Computed values

Compound & Space group & Theory & Hill-averaged shear modulus G$_{H}$ [GPa] & Young's modulus (Voigt–Reuss–Hill average) [GPa] & Poisson's ratio (Hill) & Speed of sound (longitudinal, polycrystalline) [km s⁻¹] & S-wave velocity of the polycrystalline material [km s⁻¹] & Debye temperature from elastic constants [K] \\
\hline
Sc$_{5}$BiTe$_{4}$ & Immm & PET-MAD-S 1.6 (machine-learned potential) & 32.55 & 83.49 & 0.282 & 4.200 & 2.312 & 259.8 \\